Computed values

PET-OMat-S (machine-learned potential) run on Al4Te2SeS (No. 6), +0.5% (100) biaxial strain finished: energy relative to the unstrained cell = 0.184 meV/atom, mean in-plane stress, positive in tension = 0.184 GPa
PBE+D3(BJ) run on WMoSe4 (No. 164), (0001)-plane biaxial strain: +4.5%, cell clamped out of plane finished: energy relative to the unstrained cell = 52.19 meV/atom, mean in-plane stress, positive in tension = 8.707 GPa